Compound & Space group & System & Functional & Remark & Substitution energy E$_{sub}$ [eV] \\
\hline
AgAu$_3$Cs$_4$ & Pmm2, No. 25 & Cu-on-Ag substitution (Cu$_{\mathrm{Ag}}$), 1-in-4 replacement & r²SCAN+rVV10 & doubtful: it includes the strain energy of another functional's geometry & 0.56 \\
La$_2$MoO$_6$ & I4$_1$/acd, No. 142 & vanadium-on-Mo substitution, 1-in-4 replacement & DFT (PBEsol) & - & 0.73 \\
KAu2PSe4 & I222, orthorhombic & Sb_P, 1/4 substitution & DFT (PBEsol) & - & 0.21 \\
HgP$_2$Sr$_2$ & Cmc2$_1$, No. 36 & As-on-P substitution (As$_{\mathrm{P}}$) (8-fold site), 1-in-12 replacement & r2SCAN meta-GGA & - & -0.17 \\
Bi2CuO4 & P4/ncc & Si substituting for Cu, 1 in 4 & HSE06 hybrid DFT & not the ground state; doubtful: it includes the strain energy of another functional's geometry & -1.81 \\
SbSc$_2$Te & R$\bar{3}$m, No. 166 & Mo-on-Sc substitution (Mo$_{\mathrm{Sc}}$), 1-in-14 replacement & r2SCAN meta-GGA & - & 4.02 \\
GaIn$_5$N$_6$ & R3, No. 146 & O-on-N substitution (O$_{\mathrm{N}}$) (site 4 of 4), 1-in-12 replacement & MACE-MPA-0+D3(BJ) (machine-learned potential) & - & -2.46 \\
Cd$_2$SeTe$_2$Zn & Cm, No. 8 & Br-on-Se substitution (Br$_{\mathrm{Se}}$), 1-in-6 replacement & DFT (PBEsol) & doubtful & 0.82 \\
ilmenite-type GeMgO$_3$ & - & Mn-on-Mg substitution (Mn$_{\mathrm{Mg}}$), 1-in-8 replacement & rSCAN & doubtful: it includes the strain energy of another functional's geometry & 2.45 \\
AuInLaSr & F$\bar{4}$3m, No. 216 & Ba-on-La substitution (Ba$_{\mathrm{La}}$), 1-in-8 replacement & PET-OMat-S (machine-learned potential) & - & 0.26 \\
H$_2$MnPCO$_6$ & C2/m, No. 12 & As-on-P substitution (As$_{\mathrm{P}}$), 1-in-4 replacement & DFT-LDA & doubtful: it includes the strain energy of another functional's geometry & 4.40 \\
AlAs$_6$Ga$_3$In$_2$ & P$\bar{4}$m2, No. 115 & Hg-on-Ga substitution (Hg$_{\mathrm{Ga}}$) (site 2 of 2), 1-in-6 replacement & SCAN+rVV10 & doubtful: it includes the strain energy of another functional's geometry & 1.43 \\
La$_2$O$_6$TiZn & P2$_1$/c, No. 14 & Sc-on-La substitution (Sc$_{\mathrm{La}}$), 1-in-8 replacement & DFT (PBEsol) & - & 1.07 \\
chalcopyrite AgAlSe2 & I-42d & Pb substituting for Ag, 1 in 10 & SOGGA & - & 1.45 \\
Hf$_3$S$_9$SeZr$_2$ & P3m1, No. 156 & P-on-S substitution (P$_{\mathrm{S}}$) (site 7 of 9), 1-in-27 replacement & PET-OMat-S (machine-learned potential) & doubtful: it includes the strain energy of another functional's geometry & 2.64 \\
In$_4$Sn & C2/m, No. 12 & Al-on-Sn substitution (Al$_{\mathrm{Sn}}$), 1-in-6 replacement & r2SCAN meta-GGA & - & 0.14 \\
Hf3TiO8 & Pm & P substituting for O (site 4 of 8), 1 in 32 & DFT (PBEsol) & doubtful: two programs disagree under PBEsol & 6.98 \\
CsCl-type InRh & - & Cd-on-In substitution (Cd$_{\mathrm{In}}$), 1-in-16 replacement & HSE06 hybrid DFT & doubtful: it includes the strain energy of another functional's geometry & 0.23 \\
Al$_5$HfNi & P4/mmm, No. 123 & Sc-on-Hf substitution (Sc$_{\mathrm{Hf}}$), 1-in-4 replacement & HSE06 hybrid DFT & doubtful: it includes the strain energy of another functional's geometry & -0.46 \\
BaCu$_3$Pd$_2$ & P6/mmm, No. 191 & Au-on-Pd substitution (Au$_{\mathrm{Pd}}$), 1-in-12 replacement & DFT (PBEsol) & - & -0.09 \\
MnO$_6$Ti$_2$Zn & R3, No. 146 & Al-on-Zn substitution (Al$_{\mathrm{Zn}}$), 1-in-4 replacement & r2SCAN meta-GGA & - & -2.07 \\
TiCoSi & P-62m & Cd substituting for Si (next to 3 Co and 6 Ti), 1 in 9 & r2SCAN meta-GGA & - & 3.74 \\
Ag$_3$Te$_2$ & P2, No. 3 & In-on-Ag substitution (In$_{\mathrm{Ag}}$) (10-fold site), 1-in-18 replacement & DFT (PBEsol) & - & -0.28 \\
Cu$_5$Pt$_6$ & P1, No. 1 & Mn-on-Cu substitution (Mn$_{\mathrm{Cu}}$) (site 4 of 5), 1-in-15 replacement & HSE06 hybrid DFT & doubtful: it includes the strain energy of another functional's geometry & -1.27 \\
AuLiP$_2$ & Cc, No. 9 & Zn-on-Au substitution (Zn$_{\mathrm{Au}}$), 1-in-10 replacement & r²SCAN+SOC & doubtful: it includes the strain energy of another functional's geometry & 0.80 \\
1T-Se$_2$Ti & - & Y-on-Ti substitution (Y$_{\mathrm{Ti}}$), 1-in-9 replacement & SOGGA & doubtful: it includes the strain energy of another functional's geometry & -0.20 \\
AlCu$_4$GaScTi & P4/mmm, No. 123 & Ni-on-Cu substitution (Ni$_{\mathrm{Cu}}$), 1-in-16 replacement & HSE06 hybrid DFT & doubtful: it includes the strain energy of another functional's geometry & -0.63 \\
MgZn2S2Te & Imm2 & Ca substituting for Mg, 1 in 5 & r2SCAN meta-GGA & - & -0.74 \\
Cd3PCl3 & Pm & S substituting for P, 1 in 4 & r2SCAN meta-GGA & - & 0.02 \\
infinite-layer CaCuO$_2$ & - & Rh-on-Cu substitution (Rh$_{\mathrm{Cu}}$), 1-in-8 replacement & r2SCAN meta-GGA & doubtful & 0.55 \\
CaO$_4$Ti$_2$ & Cmcm, No. 63 & Cu-on-Ca substitution (Cu$_{\mathrm{Ca}}$), 1-in-6 replacement & r2SCAN meta-GGA & - & 4.45 \\
LaO$_2$SbY & I4mm, No. 107 & N-on-O substitution (N$_{\mathrm{O}}$), 1-in-10 replacement & DFT-LDA & doubtful: it includes the strain energy of another functional's geometry & 4.52 \\